## calcium tin sulfide CaSnS₂ in Imma
DFT (r2SCAN) results
theoretical density: 3.832 g/cm3
mean distance to the closest neighbouring atom: 2.871 Å
lattice constant a: 8.154 Å
lattice parameter b: 11.56 Å
unit-cell edge length c: 8.197 Å

## Ba1 Ca1 In1 O6 Ru1 in F4̄3m
MVS results
remark: not the ground state; doubtful
direction-averaged hole mass mh (harmonic mean): 1.898 mₑ

## TiMnPtZn in I-4m2
AM05 results
near-Fermi-level density of states (DOS, window half-width ≈ 0.4 eV): 0.984 states/eV per atom
maximum atom-resolved spin moment: 2.548 Bohr magnetons

## S9 Sb2 Si3 in P6₃/m, -1% (0001) biaxial strain
rev-vdW-DF2 results
direction-averaged hole mass mh (harmonic mean): 2.399 mₑ
strain-induced change in total energy: 0.916 meV atom⁻¹
mean in-plane stress σ∥ (positive = tensile): -0.534 GPa

## Ag4 Ge1 S6 Si1 in P1
DFT-PBEsol results
electron effective mass m*: 0.15 mₑ

## nickel tantalum chloride NiTa₂Cl₁₂ in P1̄
r2SCAN+rVV10 results
maximum atom-resolved spin moment: 1.608 Bohr magnetons

## TaMnPd₆ intermetallic in P6̄m2
PET-OMat-S (machine-learned potential) results
elastic stiffness coefficient c44: 54.25 GPa
isotropic Poisson ratio (VRH): 0.279
longitudinal wave velocity of the polycrystalline aggregate: 4.415 km s⁻¹
transverse wave speed cT in a polycrystalline solid: 2.443 km s⁻¹
elastic Debye temperature θD: 327.1 K

## Mg₃Y₄Ga intermetallic in P4/mmm
DFT (r2SCAN) results
cell volume per atom: 26 A^3/atom